transition state in the aqueous cleavage of the Ti-N bond of TiF3-NHTi(OH)3 (a cluster model of the oxidised surface of a nitride of Ti) by water, 3 further explicit waters, in pure water, hydrolysis; at this point: Ti-N breaks | B3LYP-D4/C-PCM | Ti-N distance (bond to the leaving group): 3.108 Å | magnitude of the imaginary frequency: 58 cm-1
diffusion of the interstitial H along the Σ3 (112)[1-10] symmetric tilt grain boundary in CsCl-type RuAl | r2SCAN (remark: not checked against measurements) | migration barrier (along [1-10]): 0.47 eV | migration barrier (along [11-1]): 0.51 eV | migration barrier in the easiest direction minus the bulk's: 0.27 eV | migration barrier in the easiest direction minus the bulk's, plus the segregation energy: -0.01 eV
amorphous In-Ga-Zn oxide (In:Ga:Zn = 2:1:2), O atom (of a hydroxyl; neighbours Ga at 1.82 Å (which has 4 O), Zn at 1.99 Å (4 O); H at 1.000 Å; 1.0 Å from the defect) at interstitial H (charge -1; as a hydroxyl; nearest metals Ga at 2.3 Å, Zn at 2.4 Å, In at 2.9 Å, Zn at 3.1 Å and In at 3.3 Å) | HSE06 on r2SCAN geometries (remark: such values missed their lab check; a learned potential made the glass; the structure isn't a minimum in HSE06; metals trap two of the electrons, and in HSE06 such forms are almost never as stable as charge +1; includes a lasting rearrangement of the glass) | quadrupole coupling C_Q of ¹⁷O: 6.75 MHz | field-gradient asymmetry η: 0.43
amorphous Ga-Zn oxide (Ga:Zn = 1:2), O atom (bonded to 2 Ga and 1 Zn; 2.68 Å from the defect) at an O vacancy holding one H (charge -1; as H on metal; the missing O was bonded to 1 Ga and 3 Zn; nearest metals Ga at 1.7 Å, Zn at 1.9 Å, Zn at 2.1 Å, Zn at 2.3 Å and Ga at 3.5 Å) | LAK on r2SCAN geometries (remark: such values missed their lab check; a learned potential made the glass; metals trap two of the electrons, and in HSE06 such forms are almost never as stable as charge +1) | quadrupole coupling C_Q of ¹⁷O: 5.05 MHz
hydrogenated amorphous silicon, with 10% H (modelled as H12Si108), reaction Si-Si + HBr → Si-Br + H-Si of one molecule with one Si-Si bond, at one 2.31 Å bond picked as typical, with the attacked Si bonded to 4 Si, and the leaving Si to 4 Si at angles of 100°, 103° and 109° to the bond, in the product | r2SCAN+rVV10 (remark: a learned potential made the glass; other bonds change too; the molecule splits at another bond first; the attacked bond doesn't fully break) | distance from the attacked Si to the leaving Si: 2.29 Å | distance from the attacked Si to the molecule's Br: 2.81 Å | distance from the molecule's Br to the transferred H: 3.27 Å | distance from the leaving Si to the transferred H: 1.64 Å
H/Ge(100)-(2×1) with H-Ge-Ge-H dimers, etch step (*Ge)2GeCl2 → the surface without it + GeCl2(g) (GeCl2 leaving; once the site has reacted with 1 HCl), 1.28 nm² cell | r2SCAN+rVV10 (remark: the saddle may be that of another motion) | zero-point correction to the activation barrier: -0.07 eV
the gas-phase protolysis NbCl3I2 + HI → NbCl2I3 + HCl | transition-state theory with Eckart tunneling on PBE0-D3(BJ)//ωB97X-D3(BJ) (remark: the same calculation in ωB97M-V missed its lab check on rates) | log10 of the rate constant in cm³ molecule⁻¹ s⁻¹ (100 °C, high-pressure limit): -16.2 | log10 of the rate constant in cm³ molecule⁻¹ s⁻¹ (200 °C, high-pressure limit): -15.7 | log10 of the rate constant in cm³ molecule⁻¹ s⁻¹ (300 °C, high-pressure limit): -15.4 | log10 of the rate constant in cm³ molecule⁻¹ s⁻¹ (400 °C, high-pressure limit): -15.1
4H-SiC(000-1) with single-bilayer steps and hydrogen passivation everywhere but the reaction site, reaction H(g) + F* → HF(g) (abstraction by a radical) at a surface Si atom at a step's edge, a neighbouring Si bears H, 2.62 nm² cell | HSE06-D3(BJ)//r2SCAN+rVV10 (remark: not checked against measurements) | adsorption energy before reaction (negative if bound): -0.04 eV | reaction energy (from the separated reactants to the adsorbed products, before desorption): 0.28 eV | desorption energy of the gaseous product: 0.40 eV